Q: What does r2SCAN+U give for orthorhombic LiMnF₅ (space group Pmmn)?
A: The net moment is 0.00 μB per atom.

Q: What does r²SCAN give for Zr6NiSi2 (space group P-62m)?
A: The resistivity times mean free path along worst axis is 33.8 ×10⁻¹⁶ Ω m².

Q: What does r2SCAN+rVV10 give for monoclinic SrLuAuSe₃ (space group P2₁/m)?
A: The nearest neighbours (Au–Se) is 2.64 Å, the nearest neighbours (Lu–Se) is 2.81 Å and the nearest neighbours (Sr–Se) is 3.08 Å.

Q: What does r2SCAN+rVV10 give for triclinic C₁₆H₁₅N₃ (space group P1̄)?
A: The mean Bader charge (C) is 0.14 e, the mean Bader charge (H) is 0.05 e and the mean Bader charge (N) is -0.99 e.

Task: estimate the r2SCAN shifted to the HSE06 gap result for orthorhombic La₃BS₆ (space group Cmc2₁).
Answer: refractive index at 589 nm (along a) 2.56, refractive index at 589 nm (along b) 2.50 and refractive index at 589 nm (along c) 2.59

Q: What does r2SCAN+rVV10 give for rhombohedral Na₂BaPbBr₆ (space group R3)?
A: The electron density of states mass is 1.2 m_e, the effective density of conduction states at 300 K is 3.4e+19 per cm³, the distance to the next conduction band is 0.44 eV, the hole mass is 3.2 m_e, the hole density of states mass is 7.0 m_e and the effective density of valence states at 300 K is 4.7e+20 per cm³.

Task: estimate the r2SCAN+rVV10 result for monoclinic C₄H₆N₃NaO₆ (space group P2₁/c).
Answer: electron mass (at 2° from a) 2.8 m_e, electron mass (at 2° from the normal to the ab plane) 31 m_e and electron mass (along b) 32 m_e

Q: What does r2SCAN+rVV10 give for monoclinic KPb₂SbCl₈ (space group P2/m)?
A: The energy of formation is -1.42 eV per atom.